Simulation summary

Task: estimate the r2SCAN+rVV10 result for Na3BiSe3 in I-43m.
Answer: bulk modulus B_0 19 GPa

Q: What does r2SCAN+rVV10 give for TiO2 in Pn-3m?
A: The bulk modulus B_0 is 200 GPa.
Measurements on TiO2 (phase not stated) find a bulk modulus of 208 GPa.

Task: estimate the DFT (r2SCAN) result for TaMo3 in Fm-3m.
Answer: bulk modulus B_0 257 GPa

Task: estimate the DFT (r2SCAN) result for Sc2Ir2GeSi in Pmc21.
Answer: bulk modulus B_0 172 GPa

Q: What does DFT (r2SCAN) give for Y2Ti3O9 in Pnma?
A: The bulk modulus B_0 is 184 GPa.

Task: estimate the DFT (r2SCAN) result for GdLu3O6 in Pm.
Answer: bulk modulus B_0 166 GPa

Task: estimate the DFT (r2SCAN) result for GaAl(BO3)2 in P2/c.
Answer: bulk modulus B_0 178 GPa

Task: estimate the DFT (r2SCAN) result for Ag3In8Ga in Pm-3m.
Answer: bulk modulus B_0 53 GPa

Q: What does DFT (r2SCAN) give for Cs6K4Pd3Pt2C10 in Cm?
A: The bulk modulus B_0 is 34 GPa.

Task: estimate the DFT (r2SCAN) result for Mg4Cu20CdZn15 in R-3m.
Answer: bulk modulus B_0 118 GPa

Task: estimate the DFT (r2SCAN) result for Cr3BeN in Cmcm.
Answer: bulk modulus B_0 122 GPa

Task: estimate the DFT (r2SCAN) result for RaBa2PbTe4 in Cmmm.
Answer: bulk modulus B_0 32 GPa

Q: What does DFT (r2SCAN) give for ZnSc8Hf7N16 in R-3m?
A: The bulk modulus B_0 is 238 GPa.

Task: estimate the DFT (r2SCAN) result for Pb8MnTi7O24 in P4mm.
Answer: bulk modulus B_0 74 GPa

Q: What does r2SCAN+rVV10 give for Cs5SnBiP2 in P2_1/c?
A: The bulk modulus B_0 is 16 GPa.

Task: estimate the r2SCAN+rVV10 result for BaGe2P2 in P4_2mc.
Answer: bulk modulus B_0 57 GPa